compound  symmetry  case  functional  maximum long-time d-shell magnetic moment in the paramagnetic phase [μB]  largest instantaneous d-electron local moment [μB]
stannite copper cobalt tin selenide  -  Ge atom occupying a Sn lattice site (GeSn), 1 in 4  PBEsol+DMFT  2.830  2.878
orthorhombic AgFe2S3  Cmce  Bi atom occupying a S lattice site (BiS) (4-fold site), 1 in 12  PBEsol+DMFT  2.960  3.109